Sc2Rh5CuB2 (P4/mbm): theory against experiment

Lattice constant a. Experiment gives 9.267 Å (298 K). Calculations give 9.216 Å with r2SCAN.

Lattice constant c. Experiment gives 3.029 Å (298 K). Calculations give 3.047 Å with r2SCAN.